triclinic SrGe2O5 (space group P-1, triclinic)
functional: r2SCAN shifted to the HSE06 gap
refractive index at 589 nm (at 46° from a): 1.84
refractive index at 589 nm (at 50° from c): 1.87
refractive index at 589 nm (at 46° from b): 1.88

monoclinic Rb3AcBr6 (space group P2_1/c, monoclinic)
functional: r2SCAN+rVV10
mean Bader charge (Rb): 0.85 e
mean Bader charge (Ac): 2.17 e
mean Bader charge (Br): -0.79 e

Ca2YAu2 (space group P4/mbm)
functional: r2SCAN
mean Bader charge (Ca): 1.36 e
mean Bader charge (Y): 0.93 e
mean Bader charge (Au): -1.83 e

Zr4SnSb7 (space group Pm)
functional: r2SCAN
electrons per atom (filled shells, Zr 4d): 3.2
band centre from the Fermi level (filled shells, Zr 4d): -2.28 eV
electrons per atom (filled shells, Sn 5s): 1.4
band centre from the Fermi level (filled shells, Sn 5s): -7.46 eV
electrons per atom (filled shells, Sn 5p): 2.6
band centre from the Fermi level (filled shells, Sn 5p): -3.38 eV

cubic Ta3Ir (space group Pm-3n, cubic)
functional: r2SCAN
energy of formation: -0.5 eV per atom

KVH2Cl8 (space group P-1)
functional: r2SCAN+rVV10
mean Bader charge (K): 0.89 e
mean Bader charge (V): 2.01 e
mean Bader charge (H): 0.37 e
mean Bader charge (Cl): -0.45 e

C9H9Cl2NO (space group P-1)
functional: r2SCAN+rVV10
quadrupole coupling size (N): 6.54 MHz
highest NQR line (N): 6.03 MHz

tetragonal BaSrSb (space group P4/nmm, tetragonal)
functional: r2SCAN+rVV10
sizes of spin moments (with spin-orbit coupling, Sr): 0.21 μB

orthorhombic Sc4SnGeC (space group Cmcm, orthorhombic)
functional: r2SCAN
field gradient Vzz (C): 0.91 ×10²¹ V/m²
field gradient's asymmetry (C): 0.01

monoclinic La4IrTe2S (space group P2/m, monoclinic)
functional: r2SCAN+rVV10
absorption of a small sphere in water (400 to 700 nm): 9.2 μm²/μm³
absorption of a small sphere in water (700 to 1350 nm): 11 μm²/μm³

Ruddlesden-Popper Sr3Fe2O6 (space group I4/mmm)
functional: r2SCAN+U
electron density of states mass: 1.2 m_e
effective density of conduction states at 300 K: 3.4e+19 per cm³
distance to the next conduction band of its spin: 0.36 eV
hole mass: 1.3 m_e
hole density of states mass: 5.7 m_e
effective density of valence states at 300 K: 3.4e+20 per cm³

hexagonal VS (space group P6_3/mmc, hexagonal)
functional: r2SCAN
quadrupole coupling size (S): 1.20 MHz
highest NQR line (S): 0.643 MHz